First-principles data

* inverse perovskite Sr3GeO in Pnma, no. 62, +0.75% biaxial strain parallel to (001): r²SCAN hole effective mass mh* harmonically averaged over directions 0.203 mₑ, strain energy 0.759 meV/atom, mean in-plane stress (negative in compression) 0.702 GPa
* orthorhombic C4H6O2 in Fdd2, no. 43: rVV10 theoretical Eg 4.5 eV
* tetragonal VMoFe in P4/nmm, no. 129: GGA-PBEsol heat of formation -0.1 eV/atom
* orthorhombic C4H16Cl6N2Pt in Immm, no. 71, -1.6% [100] uniaxial strain: r²SCAN+rVV10 V/N 13 A^3/atom
* Sr4Ni5Pd3Sn2Ge6 in Fmm2: HSE theoretical Eg 0.0 eV
* tetragonal MnFe4Pd2Ni in P4/mmm, no. 123: TPSS average DOS within approximately ±0.2 eV of the Fermi level 0.703 states/eV per atom, near-EF spin polarization -47.45 %, maximum atom-resolved spin moment 3.248 μB
* monoclinic Zn2GaAl in C2/m, no. 12: GGA-PBEsol bulk modulus B0 79 GPa
* Pt6GeSi2 in Fmmm: PET-OMAD-S (machine-learned potential) Voigt–Reuss–Hill shear modulus 49.25 GPa, Young's modulus E in the Hill approximation 137.0 GPa, ν (Hill average) 0.390, speed of sound (longitudinal, polycrystalline) 4.227 km s⁻¹, transverse sound velocity vt of the polycrystalline aggregate 1.792 km s⁻¹, Debye temperature (elastic) 241.2 K
* orthorhombic TlPbI3 in Cmcm, no. 63, +3.6% biaxial strain parallel to (001): LAK electron effective mass m* 0.43 mₑ
* Ni2Co3Ge in P-3m1: MACE-MPA-0 (machine-learned potential) V/N 11 A^3/atom
* SnZn4Se5 in I4/mmm, at 10 GPa: HSE theoretical Eg 0.0 eV
* monoclinic Mg4CdSnS6 in P2/m, no. 10: GGA-PBEsol V/N 19 A^3/atom